Computed values

We ran LDA on a nanosheet of Sn2GeSe6 (remark: doubtful: it includes the strain energy of another functional's geometry) and found that its ΔEf is -0.19 eV per atom.
When IrPt3Si4 (space group Cm) is calculated with MS2 (remark: doubtful: it includes the strain energy of another functional's geometry), the ΔEf is -0.59 eV per atom.
When Pt2GeSi (space group Pmn21) is calculated with PBEsol, the ΔEf is -0.62 eV per atom.
When a nanosheet of BiSn2Sb3Te8 (space group Pm) (1-layer-thick film) is calculated with PET-OMat-S (machine-learned potential) (remark: doubtful: it includes the strain energy of another functional's geometry), the ΔEf is -0.20 eV per atom.
We ran PBE on monoclinic lithium metazirconate (space group C2/c) and found that its ΔEf is -2.77 eV per atom. When it is measured, the formation enthalpy is -1762.3 kJ/mol (298 K).
We ran r2SCAN on HfWZr4Ti2N8 (space group I4/mmm) (remark: doubtful: it includes the strain energy of another functional's geometry) and found that its ΔEf is -1.69 eV per atom.
When Al8C4SO3 (space group R3m) is calculated with r2SCAN (remark: doubtful: it includes the strain energy of another functional's geometry), the ΔEf is -1.07 eV per atom.
When Ag4BC3 (space group P-6m2) is calculated with LAK (remark: doubtful: it includes the strain energy of another functional's geometry), the ΔEf is 0.73 eV per atom.